Calculations on HfZrGeSiO8 (I-4) with LAK (remark: doubtful: it includes the strain energy of another functional's geometry) yield an energy of mixing from Zr2GeSiO8 and Hf2GeSiO8 in the I-4 structure of 1.075 meV/atom.